First-principles data

We ran ωB97M-V//ωB97X-D3(BJ) on gaseous Cu(hfac)2 (name: bis(hexafluoroacetylacetonato)copper) and found that its change in the anion's energy on relaxing from the neutral's geometry is -0.82 eV.

We ran r2SCAN+rVV10 on O-modified Ir(111) (0.25 ML O in fcc threefold hollows, 2×2) with 7.9 F per nm² adsorbed (lateral cell area of 1.02 nm²) (remark: a rebuilt layer, which a real surface needn't reach; from a provisional projection) and found that its mean ICOHP of the intact back bonds to Ir before the modification (surface Ir bonded to 1 F of the added atoms) is -1.44 eV and its mean ICOHP of the intact back bonds to Ir after the modification (surface Ir bonded to 1 F of the added atoms) is -1.46 eV.

We ran HSE06 on the Ga-Sc pair (Ga_Si–Sc_Si) in 4H-SiC (4H polytype, charge -1, spin 1/2, on the hexagonal site of Si and the quasi-cubic site of Si, about Cs symmetry, nucleus: C with 4 Si at 1.87 to 1.90 Å, 2.82 Å from the atom with the most spin, mean of 2 alike) and found that its isotropic ¹³C hyperfine coupling a is 14.0 MHz, its axial ¹³C hyperfine coupling b (A∥ = a + 2b) is 6.30 MHz, its net spin on the atom (in its Voronoi cell) is 0.055 electrons, its net s spin on the atom (in its PAW sphere) is 0.003 electrons and its net p spin on the atom (in its PAW sphere) is 0.033 electrons.

We ran r2SCAN on HSE06 geometries on the Mn-H pair (Mn_Ga–H_i) in alpha-GaN (charge 0, spin 5/2, about C3v symmetry, nucleus: H with 1 N at 1.01 Å and 1 Mn at 1.90 Å, part of the defect, 1.9 Å from the atom with the most spin) and found that its isotropic ¹H hyperfine coupling a is -4.92 MHz, its axial ¹H hyperfine coupling b (A∥ = a + 2b) is 12.9 MHz and its net spin on the atom (in its Voronoi cell) is 0.123 electrons.